Q: What does r2SCAN+rVV10 give for a surface Ti atom (bonded to 8 Si, and to O of the adsorbate; 0.1 Å above the adsorbate-free surface's top heavy atom; one of 2 alike) beside intact adsorbed Ti(OiPr)4 on clean C54-TiSi2(001) (adsorption density 0.64 nm⁻²) (remark: the thin slab distorts; the surface is metastable, as it has a lower form)?
A: The d_min(Ti–Si) is 2.63 Å, the largest bonded Ti–Si distance is 2.94 Å and the Ti–O bond length to the adsorbate is 1.95 Å.